DFT results

formula & space group & method & V/N [Å³ per atom] \\
\hline
Cu$_2$Mo$_4$O$_{13}$ & P$\bar{1}$, no. 2 & r2SCAN & 14.6 \\
Pt$_8$Te & P$\bar{3}$m1, no. 164 & r2SCAN+rVV10 & 18.2 \\
EuGe$_{15}$SiTe$_{31}$ & P1, no. 1 & r2SCAN+rVV10 & 33.4 \\
TaHS$_2$ & R3m, no. 160 & r2SCAN+rVV10 & 15.2 \\